4H-SiC, Rhᵢ, 4H phase, net charge +1, total spin 1, nearly C_3v-symmetric defect; DD-PBE0 on HSE06 geometries (remark: the ground state is unsure); total carbon spin population 0.54 electrons; total rhodium spin population 1.05 electrons; total silicon spin population 0.40 electrons
monoclinic HfO₂ (P2₁/c, monoclinic), Ta_Hf–C_O, defect charge 0, S = 1/2, O position (4 × Hf, d_avg = 2.20 Å), ~C1 point symmetry; r2SCAN on HSE06 geometries (remark: this charge is never the stable one); total carbon spin population 0.68 electrons; total hafnium spin population 0.11 electrons; total oxygen spin population 0.22 electrons; total tantalum spin population -0.01 electrons
cubic diamond (C), Sc_C, spin-1/2 center with charge 0, near-Cs symmetry; DD-PBE0 on HSE06 geometries; total carbon spin population 0.88 electrons; total scandium spin population 0.12 electrons
β-Ga₂O₃, C_O–C_O, defect charge +1, S = 1/2, O positions (3 × Ga, d_avg = 1.91 Å) and (3 × Ga, d_avg = 1.91 Å), approx. point symmetry -1 (Ci); DD-PBE0 on HSE06 geometries; total carbon spin population 0.47 electrons; total gallium spin population 0.32 electrons; total oxygen spin population 0.20 electrons
monoclinic ZrO₂, Ta_Zr–C_O, defect charge 0, S = 1/2, O position (4 × Zr, d_avg = 2.21 Å), ~C1 point symmetry; r2SCAN on HSE06 geometries (remark: this charge is never the stable one); total carbon spin population 0.68 electrons; total oxygen spin population 0.21 electrons; total tantalum spin population -0.01 electrons; total zirconium spin population 0.12 electrons
sinoite (Si₂N₂O), P_Si–C_N, charge state +1, total spin 1/2, approximate point group C1; DD-PBE0 on HSE06 geometries; total carbon spin population 0.80 electrons; total nitrogen spin population 0.09 electrons; total oxygen spin population 0.07 electrons; total phosphorus spin population 0.02 electrons; total silicon spin population 0.02 electrons
tetragonal rutile SnO₂, C_O, charge state +3, total spin 1/2, approximate point group C1; PBEsol on HSE06 geometries (remark: this charge is never the stable one; a lower, rearranged state exists); total carbon spin population 0.41 electrons; total oxygen spin population 0.44 electrons; total tin spin population 0.15 electrons
ordered Hf₀.₅Zr₀.₅O₂ (Pc, monoclinic), Y_Zr–C_O, ferroelectric orthorhombic phase with alternating (001) planes of Hf and Zr, q = +2, S = 1/2, at the O site neighboring 2 Hf and 2 Zr at 2.19 Å on average, near-C1 symmetry; DD-PBE0 on HSE06 geometries; total carbon spin population 0.56 electrons; total hafnium spin population 0.09 electrons; total oxygen spin population 0.27 electrons; total yttrium spin population 0.00 electrons; total zirconium spin population 0.08 electrons